Crystal & Symmetry & Case & Method & Remark & Result & observed \\
\hline
AgCuSn & I4/mmm & - & LDA & - & density of states within about 0.2 eV of the Fermi energy 0.310 states/eV per atom; modulus of rigidity (Hill average) 22.44 GPa; E$_{VRH}$ 62.68 GPa; c$_{11}$ 136.0 GPa; c$_{12}$ 62.15 GPa; c$_{13}$ 89.17 GPa & - \\
tetragonal SrGe$_3$Si & I4mm & - & r²SCAN & - & density of states within about 0.2 eV of the Fermi energy 0.360 states/eV per atom; direction-averaged Drude plasma frequency 6.783 eV; ħω_p,ab 8.136 eV; c-axis Drude plasma frequency 2.379 eV; orientationally averaged ρλ figure of merit 11.87 10⁻¹⁶ Ω m²; basal-plane ρλ 8.499 10⁻¹⁶ Ω m² & - \\
IrO2 & P42/mnm & +2% uniaxial strain along [100] & mBEEF & - & density of states within about 0.2 eV of the Fermi energy 0.485 states/eV per atom; strain energy 1.543 meV per atom; axial stress under uniaxial loading (tensile positive) 2.566 GPa & - \\
tetragonal MoWSc$_2$ & P4mm & - & r²SCAN+SOC & - & density of states within about 0.2 eV of the Fermi energy 0.760 states/eV per atom; mean carrier speed at the Fermi energy 3.275 10⁵ m/s & - \\
monoclinic Al$_2$MoW & Pm & - & AM05 & - & density of states within about 0.2 eV of the Fermi energy 0.499 states/eV per atom & - \\
CrB-type niobium monoboride & Cmcm & +4.5% equibiaxial strain in (010), other strain components zero & HSE06 & - & density of states within about 0.2 eV of the Fermi energy 0.208 states/eV per atom; mean carrier speed at the Fermi energy 5.770 10⁵ m/s; strain energy 92.26 meV per atom; average in-plane stress (tensile positive) 26.30 GPa & - \\
hexagonal SnNbTiC & P6$_3$mc & in the unit cell of TiNbGaC & HSE06 & - & density of states within about 0.2 eV of the Fermi energy 0.377 states/eV per atom & - \\
tetragonal HfAs & P4/nmm & - & PBEsol & - & density of states within about 0.2 eV of the Fermi energy 0.436 states/eV per atom; mean carrier speed at the Fermi energy 6.377 10⁵ m/s; direction-averaged Drude plasma frequency 5.252 eV; ħω_p,ab 5.937 eV; c-axis Drude plasma frequency 3.499 eV; orientationally averaged ρλ figure of merit 12.41 10⁻¹⁶ Ω m² & - \\
tetragonal AgAuLaGe$_2$ & I$\bar{4}$m2 & - & HSE06 & - & density of states within about 0.2 eV of the Fermi energy 0.223 states/eV per atom & - \\
tetragonal Au$_6$PdCd & I4/mmm & under an applied pressure of 2 GPa & MS-B86bl & doubtful & density of states within about 0.2 eV of the Fermi energy 0.305 states/eV per atom & - \\
tetragonal IrW & I4$_1$/amd & - & r²SCAN+rVV10 & - & density of states within about 0.2 eV of the Fermi energy 0.742 states/eV per atom; mean carrier speed at the Fermi energy 5.097 10⁵ m/s & - \\
HoCo3B2 & P6/mmm & - & PBEsol & doubtful: the cells may be in different spin or electronic states, so their differences needn't come from the stated change & density of states within about 0.2 eV of the Fermi energy 1.558 states/eV per atom; spin polarisation in the vicinity of the Fermi level -70.88 %; highest spin moment of any atom 3.747 Bohr magnetons & HoCo3B2 (phase not stated): ordered moment 5.08 μB (for Ho, 4.5 K, neutron diffraction) \\
B33 TiNi & - & under biaxial strain of -1% in the (001) plane & WC & - & density of states within about 0.2 eV of the Fermi energy 0.696 states/eV per atom; mean carrier speed at the Fermi energy 2.099 10⁵ m/s & - \\
cubic CmPt$_2$ & Fd$\bar{3}$m & - & PBEsol & - & density of states within about 0.2 eV of the Fermi energy 0.502 states/eV per atom; highest spin moment of any atom 6.692 Bohr magnetons & - \\
Zr2As & I4/mmm & - & SOGGA11 & - & density of states within about 0.2 eV of the Fermi energy 0.598 states/eV per atom & - \\
anti-CdI2-type Ti2O & P-3m1 & - & OFR2 & - & density of states within about 0.2 eV of the Fermi energy 0.339 states/eV per atom; mean carrier speed at the Fermi energy 4.086 10⁵ m/s & - \\